Computed values

* orthorhombic LaAgZn₂ (No. 62), (1 0 0) surface plane, film thickness 10.5 Å: BEEF-vdW density of states within about 0.2 eV of the Fermi energy 0.757 states/eV per atom
* YAu3Ga2 (C2/m), (100) surface, 22.9 Å film: TM density of states within about 0.2 eV of the Fermi energy 0.373 states/eV per atom
* ScGeO, (100) thin film, film thickness ~7 Å, plane indexed on the ordered lattice: HISS density of states within about 0.2 eV of the Fermi energy 0.360 states/eV per atom
* rhombohedral Mo₃N₂ (No. 166), (101̄1) surface plane, film thickness 9.8 Å: HSE12s density of states within about 0.2 eV of the Fermi energy 0.445 states/eV per atom
* Li2CdTl (F-43m), (110) surface, 7.1 Å film: DFT-LDA density of states within about 0.2 eV of the Fermi energy 0.388 states/eV per atom
* orthorhombic VW₂Si₆ (No. 21), (0 0 1) surface plane, film thickness 12.9 Å: HSE06 hybrid DFT density of states within about 0.2 eV of the Fermi energy 0.293 states/eV per atom
* MnS5F (P1), sheet, 2 layers: HSE06 hybrid DFT density of states within about 0.2 eV of the Fermi energy 0.253 states/eV per atom, spin polarisation of the electronic states near the Fermi level 36.50 %, maximum local spin moment 4.072 μB
* MgLa2P2, (100) film, about 12 Å thick (on the ordered crystal's own axes): optPBE-vdW density of states within about 0.2 eV of the Fermi energy 0.482 states/eV per atom
* Mg₆La₂Ge₃, (101̄0) thin film, ca. 7 Å thick, in the ordered crystal's own setting, outermost Ge sites occupied by Pb: DFT (PBEsol) density of states within about 0.2 eV of the Fermi energy 0.604 states/eV per atom
* Pt₄Au, (101) thin film, approximately 10 Å thick, {531} in cubic notation: r2SCAN meta-GGA density of states within about 0.2 eV of the Fermi energy 1.457 states/eV per atom
* tetragonal palladium silicide (Pd₂Si) (No. 129): DFT-LDA density of states within about 0.2 eV of the Fermi energy 0.142 states/eV per atom
* tetragonal SrHfPd₂ (No. 123), (1 1 0) surface plane, film thickness 4.8 Å: r2SCAN meta-GGA density of states within about 0.2 eV of the Fermi energy 0.665 states/eV per atom
* C14 Laves phase LuRe₂, (101̄0) surface plane, film thickness 4.6 Å: DFT (PBEsol) density of states within about 0.2 eV of the Fermi energy 0.975 states/eV per atom
* Pt5Sn (Cmmm): TM density of states within about 0.2 eV of the Fermi energy 0.876 states/eV per atom
* orthorhombic cobalt monosilicide (CoSi) (No. 62), (1 0 0) surface plane, film thickness 10.6 Å: rMS-RPBEl density of states within about 0.2 eV of the Fermi energy 0.471 states/eV per atom, spin polarisation of the electronic states near the Fermi level 5.43 %, maximum local spin moment 1.182 μB
* tetragonal MgLaGa₂Al (No. 119), (1 0 0) surface plane, film thickness 6.5 Å: v2-sregTM density of states within about 0.2 eV of the Fermi energy 0.762 states/eV per atom
* tetragonal AuAg₅ (No. 123), (1 1 0) surface plane, film thickness 8.2 Å: HSE06 hybrid DFT (remark: doubtful) density of states within about 0.2 eV of the Fermi energy 0.267 states/eV per atom
* tetragonal Co₃CuAl₂ (No. 99), (1 1 0) surface plane, film thickness 7.9 Å: r2SCAN meta-GGA density of states within about 0.2 eV of the Fermi energy 0.656 states/eV per atom, spin polarisation of the electronic states near the Fermi level -52.77 %, maximum local spin moment 1.836 μB
* hexagonal SrPdAs (No. 194): BLYP density of states within about 0.2 eV of the Fermi energy 0.704 states/eV per atom
* CaNi2In2 (C2/m), (001) surface, 9.7 Å film: r2SCAN meta-GGA (remark: doubtful) density of states within about 0.2 eV of the Fermi energy 0.656 states/eV per atom
* SrLaAu3 (Cmcm): WC density of states within about 0.2 eV of the Fermi energy 0.535 states/eV per atom
* SrPtIn, (001) thin film, film thickness ~14 Å, plane indexed on the ordered lattice: SG4 density of states within about 0.2 eV of the Fermi energy 0.495 states/eV per atom
* rhombohedral Ca₂LaZn₂Ga₂ (No. 166): r2SCAN meta-GGA density of states within about 0.2 eV of the Fermi energy 0.442 states/eV per atom
* cubic ZrCd₃ (No. 221), (1 1 1) surface plane, film thickness 10.0 Å: DFT (PBEsol) (remark: doubtful) density of states within about 0.2 eV of the Fermi energy 0.829 states/eV per atom
* tetragonal ScHfTi₂Sb₂ (No. 107): r²SCAN+SOC density of states within about 0.2 eV of the Fermi energy 0.743 states/eV per atom
* monoclinic Pd₄CuIn (No. 12): HSE06 hybrid DFT density of states within about 0.2 eV of the Fermi energy 0.280 states/eV per atom
* VPtS2Se2 (C2/m), sheet, 2 layers: rVV10 density of states within about 0.2 eV of the Fermi energy 0.361 states/eV per atom, spin polarisation of the electronic states near the Fermi level 48.68 %, maximum local spin moment 1.067 μB
* Pt8Pd (I4/mmm), (110) surface, 11.7 Å film: DFT (PBEsol) density of states within about 0.2 eV of the Fermi energy 1.841 states/eV per atom
* rhombohedral Sc₄Pt₂AgZn (No. 166), (112̄0) surface plane, film thickness 7.0 Å: HISS density of states within about 0.2 eV of the Fermi energy 0.506 states/eV per atom
* hexagonal Pt₂Te (No. 194), (0001) surface plane, film thickness 17.4 Å: mBEEF density of states within about 0.2 eV of the Fermi energy 0.375 states/eV per atom
* tetragonal TiRhPtAu (No. 119), (1 0 0) surface plane, film thickness 7.9 Å: r2SCAN meta-GGA density of states within about 0.2 eV of the Fermi energy 0.656 states/eV per atom
* cubic SnCoGe (No. 216), (1 1 0) surface plane, film thickness 10.4 Å: HSE06 hybrid DFT (remark: doubtful) density of states within about 0.2 eV of the Fermi energy 0.406 states/eV per atom